DFT results

| formula | space group | theory | E_form [eV per atom] |
|---|---|---|---|
| cubic LiTi3N4 | Pm-3m, No. 221 | r2SCAN | -1.67 |
| monoclinic Li7V2O6F3 | C2/m, No. 12 | r²SCAN+U | -2.70 |
| rhombohedral AgAl5 | R-3m, No. 166 | revTPSS | -0.01 |
| monoclinic ZnSi2PN5 | P21, No. 4 | r2SCAN | -0.80 |